First-principles data

Cl adsorbed on clean InP(110), coverage 5.4 nm⁻², 1.47 nm² surface cell by r²SCAN+rVV10 (remark: a rebuilt layer, which a real surface needn't reach; from a provisional projection) → average ICOHP of the Cl-In bonds for added Cl coordinated to 1 In -5.69 eV, ⟨ICOBI⟩(Cl–In), added Cl, CN_In = 1 0.86